At the r2SCAN level, SrCs$_{2}$P$_{2}$O$_{6}$ [R$\bar{3}$m] shows a hole effective mass in the ab plane of 2.7 m_e and a c-axis hole effective mass of 1.1 m_e.